- octafluorocyclobutane adsorbed on aminated monoclinic HfO2(001), with 3.8 bridging NH2 and 3.8 bridging OH per nm², non-dissociative adsorption, θ = 0.95 nm⁻²: r²SCAN+rVV10 (remark: the surface is metastable, as it has a lower form) surface deformation energy 0.01 eV, adsorbate distortion energy 0.01 eV, interaction energy of the deformed adsorbate and surface -0.52 eV, nonlocal vdW term of the adsorption energy -0.35 eV
- NH2 adsorbed on fluorinated anatase TiO2(001) with 4.7 terminal F per nm², non-dissociative adsorption, θ = 0.78 nm⁻²: r²SCAN+rVV10 (remark: the real surface's reconstruction is left out) surface deformation energy 0.72 eV, adsorbate distortion energy 0.03 eV, interaction energy of the deformed adsorbate and surface -1.85 eV, nonlocal vdW term of the adsorption energy -0.18 eV, ΔE_ZPE on adsorption 0.13 eV, highest-frequency harmonic mode of the adsorbate 3513 cm-1